First-principles data

| Crystal | Space group | Method | Bulk modulus B [GPa] |
|---|---|---|---|
| Ba2Au2Ag2SnGe3 | C2 | DFT-PBEsol | 69 |